Simulation summary

According to PBEsol+D3(BJ), magnesium oxide (No. 225) (+3% [111] uniaxial strain, lateral dimensions fixed) has a conduction-band effective mass of 0.33 m₀.

At the GFN1-xTB (tight binding) level, ordered W$_{0.5}$Mo$_{0.5}$Se$_2$ (No. 187) (remark: doubtful: it relaxed to a cell whose proportions differ from the given one's by over 8%) shows a conduction-band effective mass of 1.06 m₀.

At the r²SCAN level, CdZnGeSiO$_6$ (No. 146) (ε_[0001] = +1%, uniaxial) shows a conduction-band effective mass of 0.28 m₀.

At the PBE level, AlGa$_2$InAs$_4$ (No. 8) (+1.5% [001] uniaxial strain, lateral dimensions fixed) shows a conduction-band effective mass of 0.04 m₀.

According to PBEsol, AlNaTe$_2$ (No. 140) ((001) biaxial strain, ε = -0.5%) has a conduction-band effective mass of 0.28 m₀.

Experimentally, unstrained SiC (phase not stated) has an electron mass of 0.6 m_e (mean value). At the RPBE level, silicon carbide (No. 156) (ε_[0001] = +3%, uniaxial) shows a conduction-band effective mass of 0.36 m₀.

According to WC, c-boron nitride has a conduction-band effective mass of 0.38 m₀.

At the PBE level, Ga$_2$ScYN$_4$ (No. 8) (pressurized to 9 GPa) (remark: doubtful) shows a conduction-band effective mass of 0.40 m₀.